First-principles data

Crystal & Space group & Case & Functional & Remark & Integrated spin density summed over all Ga sites [electrons] & Integrated spin density summed over all Mn sites [electrons] & Integrated spin density summed over all N sites [electrons] \\
\hline
wurtzite gallium mononitride & P63mc, hexagonal & vacant Ga site neighboring a Mn-on-Ga substitution, charge +1, spin 2, about C1 symmetry & PBEsol on HSE06 geometries & a state with opposed spins is lower; the ground state is unsure & 0.13 & 1.75 & 2.13 \\